Simulation summary

[Te(C₄H₃O₆)(OH)₄]⁻ in aqueous solution (octahedral, singlet, ligand bound by 2 alcohol O, protonated at carboxyl O; ligand, in any protonation state: L-tartrate) was studied in B3LYP-D4/C-PCM with no outer waters, where its highest vibrational wavenumber in the harmonic approximation equals 3726 cm-1.